We ran HSE06 on MnFe$_{3}$PtNi$_{3}$ (space group P4mm) (remark: doubtful: it includes the strain energy of another functional's geometry) and found that its formation energy is -0.28 eV/atom.
When Rh$_{2}$Pt (space group I4/mmm) is calculated with PBEsol, the formation energy is -0.02 eV/atom.
When Sc$_{5}$Ir$_{4}$Ga (space group P4/mmm) is calculated with PBEsol, the formation energy is -0.92 eV/atom.
We ran PBEsol on Co$_{4}$As$_{3}$PS$_{4}$ (space group Cm) and found that its formation energy is -0.59 eV/atom.